First-principles data

With r²SCAN, we obtain for LaAlSiO (space group P6$_{3}$mc) (pressure: 5 GPa) a hole conductivity effective mass (directional harmonic mean) of 0.709 m0.

With MACE-MPA-0 (machine-learned potential), we obtain for NbIr$_{2}$Ru (space group Cmcm) a V/N of 15 Å3/atom.

With HSE, we obtain for Ba3Fe2SnO9 (space group P-3m1) (remark: doubtful: it includes the strain energy of another functional's geometry) a formation energy of -2.0 eV per atom.

With r2SCAN+rVV10, we obtain for PbSrAsBr (space group R3m) (in the unit cell of PbSrPBr) a photon energy at which the absorption coefficient reaches 10 μm⁻¹ of 2.394 eV, a reflectivity at 589 nm of 29.55 %, a refractive index at a wavelength of 589 nm of 3.377, an imaginary refractive index (589 nm) of 0.128, a refractive index at a wavelength of 193 nm of 1.004 and an imaginary refractive index (193 nm) of 1.912.